{"formula": "triclinic CsPuH₂Br₈", "sg": "P1̄", "xc": "r²SCAN+rVV10", "volume [Å³/atom]": 30.6}
{"formula": "Au8InSi2", "sg": "C2/m", "xc": "r²SCAN", "L* value": 86, "a* (CIELAB colour)": -1, "yellowness (b*)": 4, "chroma C*": 4}
{"formula": "monoclinic CeCd₂MnO₆", "sg": "P2₁/c", "xc": "r²SCAN+U", "cerium 5d occupation number per atom": 1.6, "centre of gravity of the occupied Ce 5d states with respect to the top of the valence band [eV]": -3.17, "cerium 4f occupation number per atom": 0.9, "centre of gravity of the occupied Ce 4f states with respect to the top of the valence band [eV]": -1.36, "cadmium 4d occupation number per atom": 9.9, "centre of gravity of the occupied Cd 4d states with respect to the top of the valence band [eV]": -6.65}
{"formula": "monoclinic K₂InGa₃I₆", "sg": "C2/m", "xc": "r²SCAN+rVV10", "centre of gravity of the occupied Ga 4s states with respect to the top of the valence band [eV]": -3.84, "gallium 4p occupation number per atom": 1.0, "iodine 5p occupation number per atom": 5.3, "centre of gravity of the occupied I 5p states with respect to the top of the valence band [eV]": -2.35}
{"formula": "monoclinic Cd₂(AsO₄)F", "sg": "C2/c", "xc": "r²SCAN", "hole effective mass along b [m₀]": 2.0, "hole mass 2° off the c-axis [m₀]": 3.1, "hole effective mass at 2° from the normal to the bc plane [m₀]": 11}
{"formula": "rhombohedral FeTi₃Te₆", "sg": "R3̄", "xc": "r²SCAN", "iron 3d occupation number per atom": 6.6, "occupied Fe 3d band center relative to the Fermi level [eV]": -3.69, "titanium 3d occupation number per atom": 2.9, "occupied Ti 3d band center relative to the Fermi level [eV]": -2.30, "tellurium 5s occupation number per atom": 1.8, "occupied Te 5s band center relative to the Fermi level [eV]": -11.68}
{"formula": "hexagonal LuMn₆Ge₆", "sg": "P6/mmm", "xc": "r²SCAN", "average interband contribution to Im(ε) in the 800–2500 nm range": 34}
{"formula": "tetragonal Ca₃GaSn₁₂", "sg": "P4/mmm", "xc": "r²SCAN", "maximum ρλ over the transport axes [×10⁻¹⁶ Ω m²]": 22.5}
{"formula": "monoclinic Ba₂Mg₆Zn", "sg": "C2/m", "xc": "r²SCAN", "electronic density of states at the Fermi level N(EF) [per eV per atom]": 0.63}
{"formula": "monoclinic Fe₂CoNi₈", "sg": "C2/m", "xc": "r²SCAN", "volume [Å³/atom]": 10.8}
{"formula": "trigonal Ti₃Co₂Ni", "sg": "P3̄m1", "xc": "r²SCAN", "titanium 3d occupation number per atom": 3.0, "occupied Ti 3d band center relative to the Fermi level [eV]": -2.23, "cobalt 3d occupation number per atom": 7.8, "occupied Co 3d band center relative to the Fermi level [eV]": -2.64, "nickel 3d occupation number per atom": 8.8, "occupied Ni 3d band center relative to the Fermi level [eV]": -2.58}
{"formula": "C16H20N2O2", "sg": "P1", "xc": "r²SCAN + spin-orbit coupling", "SOC-induced valence-band spin splitting [meV]": 0.00, "spin splitting of the conduction band [meV]": 0.00}